DFT results

## 0.5 ML O(3-fold hollow)/Mo(110)-(2×1), N atom (bonded to 2 C and Hf; one of 2 alike) of intact adsorbed Hf(NMe2)4, adsorption density 0.89 nm⁻²
PBEsol ΔSCF on r2SCAN+rVV10 geometries results
remark: not checked against measurements; partly dissociated, with a bond stretched by over 18%; at best metastable, as a reacted form is lower; the hole is probably overscreened in this small cell
N 1s CLS (reference: N bonded to 2 C and Hf in gaseous Hf(NMe2)4, adsorbate-free surface WF added): 0.16 eV

## 180° DW on (10-10) in wurtzite-type Al0.926Ca0.037Hf0.037N, IDB* zigzag wall, one random alloy configuration, 216-site supercell
LDA on r2SCAN+rVV10 geometries results
remark: not checked against measurements
σ_DW: 220 mJ/m²
mean domain-wall motion barrier (rigid planar wall, one step): 468 mJ/m²

## pair of neutral Si and Sr atoms in vacuum, energies in the center-of-mass system, collision at zero impact parameter, lowest state found
scalar-relativistic CCSD(T) results
remark: not checked against measurements
apsis of the collision at 1000 eV: 0.515 Å
apsis of the collision at 3000 eV: 0.3379 Å

## AlMe2(OiPr) adsorbed on bare Rh(111), not dissociated, surface concentration 1.01E14 cm-2
r2SCAN+rVV10 results
remark: this method missed its lab check; partly dissociated, with a bond stretched by over 18%; counts from the monomer, though the vapour can be largely dimers; at best metastable, as a reacted form is lower in r2SCAN+rVV10
energy of adsorption, negative when adsorption is favorable: -2.75 eV

## tetragonal P42/nmc phase of ZrO2 with 6.25% of its cations replaced by Sr, one adjacent cation plane after another along the c axis of the polar phase, and 3.12% of its O atoms removed for charge neutrality, relaxed lattice, Zr30Sr2O62 simulation cell
r2SCAN+rVV10 results
remark: the tetragonal cell is distorted, and is tetragonal only on average
Bader charge of Sr (average): 1.61 e
Bader charge of Zr (average): 2.69 e
Bader charge of O (average): -1.35 e

## unpassivated RuO2(110) surface, reaction HfCl4 → HfCl3* + Cl* (dissociative adsorption), in-plane supercell area 1.18 nm²
transition-state theory on rev-vdW-DF2//r2SCAN+rVV10 results
remark: r2SCAN+rVV10 missed its lab check on barriers; a higher saddle may lie on the way; its electronic state is in doubt; r2SCAN+rVV10's magnetism here may be an artefact
log k (base 10, s⁻¹) referenced to the adsorbed state, T = 100 °C: 4.9
log k (base 10, s⁻¹) referenced to the adsorbed state, T = 200 °C: 6.7
log k (base 10, s⁻¹) referenced to the adsorbed state, T = 300 °C: 7.9
log k (base 10, s⁻¹) referenced to the adsorbed state, T = 400 °C: 8.7

## the gas-phase dissociative electron attachment e⁻ + Ir(C2H4)(CO) → Ir(CO)⁻ + C2H4
B2GP-PLYP-D3(BJ)//ωB97X-D3(BJ) results
remark: not checked against measurements; includes a large, rough spin-orbit shift
reaction threshold energy from thermochemistry at 0 K: 0.22 eV

## amorphous In-Zn oxide (In:Zn = 1:3), O atom (neighbours Zn at 1.89 Å (which has 4 O), Zn at 1.93 Å (4 O), Zn at 1.95 Å (4 O), Zn at 1.96 Å (4 O)), defect-free, quenched sample 4, 1 eV broadening, energy scale calibrated to ZnO's measured peak
r2SCAN with a full core hole results
remark: not checked against measurements; a learned potential made the glass
absolute height of the 1st of 3 peaks in the oxygen K-edge absorption spectrum: 1.01 Mb
O K-edge XAS peak cross-section (peak 2 of 3): 0.94 Mb
O K-edge XANES intensity at the top of peak 3 of 3 (as a cross section): 0.47 Mb